First-principles data

A surface Si atom (bonded to 2 Si and Ge, and to Sn of the adsorbate; 0.1 Å below the adsorbate-free surface's top heavy atom) beside the adsorbed product of the step Si-H* + Sn(NMe2)4 → Si-Sn(NMe2)3* + HNMe2 on H-terminated Si<sub>0.5</sub>Ge<sub>0.5</sub>(100)-(2×1) (one H per dimer atom) (coverage 0.82 per nm²) was studied in PBEsol ΔSCF on r²SCAN+rVV10 geometries (remark: its lab check passed, but had no case like this; one random arrangement of the alloy; the product may have lower forms), where its core-level Si 2p3/2 binding energy (from the vacuum level of the adsorbate-free surface, calibrated to one measured line) equals 104.14 eV and its core-level Si 2p3/2 binding-energy shift (relative to the substrate's own line) equals 0.06 eV.
A surface Si atom (bonded to H and 3 Si; 1.5 Å below the adsorbate-free surface's top heavy atom) beside reacted SiH3(NMe2) (split into C2H8FNSi (with F from the slab, with no bond to the surface) and H (on Si)) on Si(100)-(2×1), with one F on each dimer atom (coverage 0.85 per nm²) was studied in r²SCAN ΔSCF on r²SCAN+rVV10 geometries (remark: its lab check passed, but had no case like this; other products may be lower), where its core-level Si 2p3/2 binding energy (from the vacuum level of the adsorbate-free surface, calibrated to one measured line) equals 105.68 eV, its core-level Si 2p3/2 binding-energy shift (relative to the substrate's own line) equals 0.14 eV, its initial-state part of the Si 2p3/2 shift (relative to the substrate's own line) equals -0.14 eV and its final-state (screening) part of the Si 2p3/2 shift (relative to the substrate's own line) equals 0.28 eV.